crystal & system & theory & remark & result \\
\hline
HCl on Si-terminated IrSi(011) (cell axes b < a < c) pre-covered with 8.9 Cl/nm² & 1.57 nm² cell & rev-vdW-DF2 & this method missed its lab check on clean surfaces & adsorption energy, with more negative values meaning stronger binding -0.18 eV; ΔΔE_ads vs. clean surface (positive = weaker binding) 0.16 eV \\
SiMe3Cl adsorbed on bare Ru(10-10) & coverage 1.09 per nm², intact & vdW-DF2 & the same calculation in r2SCAN+rVV10 missed its lab check; at best metastable, as a reacted form is lower in r2SCAN+rVV10 & E$_{ad}$ (negative values indicate attraction to the surface) -0.65 eV \\
PH3 adsorbed on GaN(0001), with three Cl for every four top Ga atoms & coverage 0.95 per nm², intact & HSE06-D3//r²SCAN+rVV10 & not checked against measurements; the slab has an unscreened polarization field; at best metastable, as a reacted form is lower in r2SCAN+rVV10; a bond of the surface opens & E$_{ad}$ (negative values indicate attraction to the surface) -0.74 eV \\
NH$_3$/Ir(211) with 1.6 EtCp nm⁻² preadsorbed & 1.82 nm² cell & RPBE//rev-vdW-DF2 & the same calculation in rev-vdW-DF2 missed its lab check on clean surfaces & adsorption energy, with more negative values meaning stronger binding -0.57 eV \\
Si$_2$Cl$_6$ adsorbed on hydroxylated monoclinic HfO$_2$(-111), with 2.3 terminal OH, 2.3 bridging OH and 2.3 H$_2$O per nm² & coverage 0.76 per nm², intact & RPBE-D3//r²SCAN+rVV10 & not checked against measurements; at best metastable, as a reacted form is lower in r2SCAN+rVV10; a bond of the surface opens & E$_{ad}$ (negative values indicate attraction to the surface) -1.00 eV \\
ZnEt2 adsorbed on Ge(111), with one Cl on each top Ge atom & coverage 0.80 per nm², intact & rev-vdW-DF2//r²SCAN+rVV10 & not checked against measurements; at best metastable, as a reacted form is lower in r2SCAN+rVV10 & E$_{ad}$ (negative values indicate attraction to the surface) -0.34 eV \\
SiH$_3$Cl adsorbed at Co/Si-terminated CoSi(100) with 0.6 nm⁻² of pre-adsorbed iPr-dad & 1.56 nm² cell, iPr-dad: 1,4-diisopropyl-1,4-diazabutadiene & RPBE//rev-vdW-DF2 & the same calculation in rev-vdW-DF2 missed its lab check on clean surfaces; it may split as it lands & adsorption energy, with more negative values meaning stronger binding -0.76 eV \\
Ta(NMe2)5 adsorbed on hydroxylated wurtzite ZnO(0001), with 5.6 bridging OH per nm² & coverage 0.92 per nm², intact & HSE06-D3//r²SCAN+rVV10 & not checked against measurements; the slab has an unscreened polarization field; a bond of the surface opens & E$_{ad}$ (negative values indicate attraction to the surface) -2.29 eV \\
N$_2$O adsorbed on Mo(110) already carrying 10.7 O adatoms per square nanometre & 1.12 nm² cell & optB88-vdW//rev-vdW-DF2 & the same calculation in rev-vdW-DF2 missed its lab check on clean surfaces; the layer rearranges into a higher form than its reference, and a lower one may exist; an adsorbed state may be short-lived; it may split as it lands; the layer has a lower arrangement that the search missed & adsorption energy, with more negative values meaning stronger binding -1.61 eV \\
silylating agent trimethylchlorosilane adsorbed on unpassivated rhenium (0001) & coverage 0.95 per nm², intact & vdW-DF2 & the same calculation in r2SCAN+rVV10 missed its lab check; at best metastable, as a reacted form is lower in r2SCAN+rVV10 & E$_{ad}$ (negative values indicate attraction to the surface) -0.47 eV \\
SiH$_4$ adsorbed on the Cl-precovered (6.9 nm⁻²), Ni/Si-terminated NiSi(111) surface & 1.16 nm² cell & rev-vdW-DF2 & this method missed its lab check on clean surfaces & adsorption energy, with more negative values meaning stronger binding -0.29 eV \\
Ru(acac)3 adsorbed on Al-terminated RuAl(100) precovered with 22.3 Ru per nm² & 1.61 nm² cell, acac: acetylacetonate & r²SCAN+rVV10//rev-vdW-DF2 & the same calculation in rev-vdW-DF2 missed its lab check on clean surfaces; the search may have missed a lower arrangement of the layer & adsorption energy, with more negative values meaning stronger binding -7.58 eV \\